{"formula": "CsCl-type NaCl", "xc": "r²SCAN", "nearest-neighbour bond length d(Na–Cl) [Å]": 3.00}